DFT results

C4H6DyFO6 [C2/m], (11-1) surface, ending in half a plane of H4O2 over H / r2SCAN+rVV10 / outward relaxation of surface O atoms relative to the slab center: -0.12 angstrom
ThCr₂Ge₂(101) [I4/mmm], outermost layer Ge, subsurface Cr / r2SCAN / outward relaxation of surface Ge atoms relative to the slab center: -0.03 angstrom